Computed values

Compound; Space group; Functional; Width of the energy range where the principal components of Re ε differ in sign [eV]; Interband ε2 averaged over 800–2500 nm
Cu8Ga; I4/mmm; r²SCAN; 0.00; 19
Y3Ru3Al; Cmcm, orthorhombic; r²SCAN; 0.00; 40
Ti5Ta2Mo5; C2/m; r²SCAN; 0.00; 55
Y3Pd2Ga3Ge; P-62m; r²SCAN; 0.00; 37